Formula & Space group & System & Theory & Remark & Core-level Si 2p binding-energy shift (relative to Si on Ga's site at charge +1) [eV] \\
\hline
IGZO & P2/m & Si–vacancy complex (Si$_{Ga}$–V$_{O}$), Ga and Zn ordered in rows, charge +1, on the O site with 2 Ga at 1.88 to 2.15 Å and 2 Zn at 1.97 Å, atom: Si with 4 O at 1.63 to 1.66 Å, part of the defect & HSE06 ΔSCF on r2SCAN geometries & such values missed their lab check; the frozen core may make Si's shifts 10 to 20% too large & -0.05 \\